Task: estimate the DFT (PBEsol) result for orthorhombic MnCoGe (shear strain of +3.38% between the [100] and [001] directions).
Answer: mean distance to the nearest neighbour 2.372 Å, shortest distance from Co to its first shell of neighbours 2.299 Å and longest distance from Co to its first shell of neighbours 2.346 Å

Task: estimate the revTPSS result for YHfIr2 in P4/mmm.
Answer: density of states within about 0.2 eV of the Fermi level 0.674 states/eV per atom and mean Fermi velocity 4.022 10⁵ m/s

When unstrained BaO (phase not stated) is measured, the electron mass is 0.86 m_e (500 to 700 K, polaron, Hall mobility).
Task: estimate the GLLB-SC result for rock salt BaO in Fm-3m (shear strain of +4.5% between the [001] and [110] directions) (remark: doubtful).
Answer: mean electron mass 0.52 m_e

Task: estimate the MS1 result for Bi4Sn3O12 in I4/mmm (remark: doubtful: it includes the strain energy of another functional's geometry).
Answer: energy of formation -1.28 eV/atom

Task: estimate the r2SCAN+D3(BJ) result for C6H14As4O4Te2 in P-1.
Answer: mean electron mass 1.12 m_e

Q: What does DFT (PBEsol) give for Ir3Sn4 in C2/m ([100] axis strained uniaxially by -1.2%)?
A: The theoretical band gap is 0.00 eV.

Task: estimate the r2SCAN+rVV10 result for Ta2MoSe4Te2 in P3m1 (ε_biax = +4.5% in the (0001) plane).
Answer: strain normal to the (0001) plane -1.830 %

Q: What does r2SCAN+rVV10 give for InAlS2 in Pnma?
A: The hole mass (harmonic mean over directions) is 0.440 m_e and the energy relative to the I4/mcm structure is 132.6 meV/atom.

Q: What does HSE06+D3(BJ) give for C12H12N2Te2 in P-1?
A: The theoretical band gap is 2.14 eV.

Task: estimate the r2SCAN+rVV10 result for Ti3V2N4 in C2/m (under an applied pressure of 8 GPa).
Answer: density of states within about 0.2 eV of the Fermi level 0.259 states/eV per atom

Task: estimate the PBEsol+DMFT result for CaCoSb2 in P4/nmm.
Answer: largest lasting moment of a d shell in the paramagnet 0.389 μB, largest instantaneous moment of a d shell 1.396 μB and mass enhancement of the quasiparticles 1.547

Task: estimate the DFT (r2SCAN) result for RhNi6Cu in P4/mmm.
Answer: net moment 0.63 μB/atom